Computed values

With RPBE//rev-vdW-DF2, we obtain for MoO2 adsorbed on Mo(110) (remark: the same calculation in rev-vdW-DF2 missed its lab check on binding energies; some starts fell apart, so it may be short-lived) a ΔG of adsorption at 200 °C and a pressure of 10 Pa, harmonic adsorbate model of -3.36 eV, a ΔG of adsorption at 300 °C and a pressure of 10 Pa, harmonic adsorbate model of -3.06 eV and a ΔG of adsorption at 400 °C and a pressure of 10 Pa, harmonic adsorbate model of -2.78 eV.